Computed values

Measurements on MgTiO3 (geikielite, R-3) find a band gap of 3.7 eV. At the rSCAN level, magnesium metatitanate perovskite (space group No. 62) shows a theoretical band gap Eg of 2.9 eV.
According to HSE06 hybrid DFT, a (1 1 0)-oriented surface of Co-Pt-Al compound Co₄PtAl₅ (space group No. 123) (film thickness 4.0 Å) has a theoretical band gap Eg of 0.0 eV.
At the DFT (PBEsol) level, the (110) surface of Pd8Zn2Sb (space group C2/m) (3.9 Å film) shows a theoretical band gap Eg of 0.0 eV.
At the WC level, TaTi2WMo2 (space group P4/mmm) shows a theoretical band gap Eg of 0.0 eV.
According to HSE06 hybrid DFT, a (1 1 0)-oriented surface of ordered NaCl₀.₈Br₀.₂ (space group No. 12) (film thickness 11.4 Å) has a theoretical band gap Eg of 5.5 eV.
At the r2SCAN meta-GGA level, the (110) surface of Fe3Co2Ni3 (space group P4mm) (5.2 Å film) shows a theoretical band gap Eg of 0.0 eV.
According to HSE06 hybrid DFT, the (110) surface of Fr2TeS2 (space group Cmc21) (19.2 Å film) has a theoretical band gap Eg of 2.3 eV.
According to HSE06 hybrid DFT, a (1 0 0)-oriented surface of Sr-Pt-Ag-Ga compound SrPtAgGa₂ (space group No. 129) (film thickness 6.6 Å) has a theoretical band gap Eg of 0.0 eV.